DFT results

Crystal & Space group & System & Functional & Remark & Result \\
\hline
NdScGe & I4/mmm & - & DFT (PBEsol) & doubtful: the average over energy may be far from the value at the Fermi level itself, and can even change the other way & electronic density of states near the Fermi level (within about 0.2 eV) 2.400 states/eV per atom \\
Cd3HgZnS5 & R3m & (11-20) surface, 4.1 Å film & DFT (PBEsol) & - & calculated E$_g$ 1.94 eV \\
SrPt2InSb & P21/m & (010) surface, 4.5 Å film & DFT (r2SCAN) & - & surface energy σ 0.73 J m-2 \\
hexagonal PbZnSe$_2$ & P6$_3$mc & 2D sheet, 1 monolayer & GW (G0W0@HSE06) & - & calculated direct band gap 1.605 eV \\
zinc-blende Si$_{0.5}$Sn$_{0.5}$ & - & gallium atom occupying a tin lattice site ($\mathrm{Ga_{Sn}}$), 1 of 16 replaced & DFT (r2SCAN) & doubtful & energy of substitution -0.04 eV \\
tetragonal Ti$_4$IrRh (101) & P4/mmm & 11.6 Å slab & rev-vdW-DF2 & doubtful: it includes the strain energy of another functional's geometry & surface energy σ 2.63 J m-2 \\
tetragonal Y$_2$CdZnAs$_2$O$_2$ & P-4m2 & - & r2SCAN+D3(BJ)-ATM & - & conduction-band effective mass 1.32 m0 \\
trigonal Al$_4$PAsSb$_2$ & P3m1 & neutral missing phosphorus atom ($\mathrm{v_{P}}$), supercell of 32 atoms & hybrid DFT (HSE06) & doubtful & total magnetic moment per cell 0.499 Bohr magnetons; largest atomic spin magnetic moment 0.037 Bohr magnetons \\
tetragonal ordered Mg$_{0.25}$Zn$_{0.75}$O (100) & I4/mmm & 6.4 Å slab & r2SCAN+D4 & - & electron affinity χ 3.26 eV \\
M-type gadolinium orthotantalate (110) & - & 14.4 Å slab & DFT (PBEsol) & - & surface energy σ 1.07 J m-2 \\
tetragonal Ti$_4$MoCo$_3$ (110) & P4/mmm & 8.5 Å slab & DFT (PBEsol) & - & work function φ 4.29 eV \\
tetragonal dinickel boride (Ni$_2$B) & I4/mcm & scandium atom occupying a nickel lattice site ($\mathrm{Sc_{Ni}}$), 1 of 16 replaced & OFR2 & doubtful: it includes the strain energy of another functional's geometry & energy of substitution -0.07 eV \\
tetragonal HfZrCu$_2$Sn$_4$ & P4mm & - & DFT (PBEsol) & - & electronic density of states near the Fermi level (within about 0.4 eV) 0.421 states/eV per atom \\
La5Lu3Si8O28 & P1 & - & SevenNet-0 (machine-learned potential) & - & speed of sound (shear waves, polycrystal) 2.849 km s⁻¹; θ$_D$ from the mean sound velocity 403.1 K \\
trigonal Cd$_6$STe$_5$ & P3m1 & aluminum atom occupying a cadmium lattice site ($\mathrm{Al_{Cd}}$) (site 4 of 6), 1 of 18 replaced & DFT (r2SCAN) & - & energy of substitution 1.06 eV \\
monoclinic CaGa$_4$O$_7$ & C2/c & carbon atom occupying an oxygen lattice site ($\mathrm{C_{O}}$) (site 1 of 4), 1 of 14 replaced & DFT (LDA) & doubtful: it includes the strain energy of another functional's geometry & energy of substitution 8.63 eV \\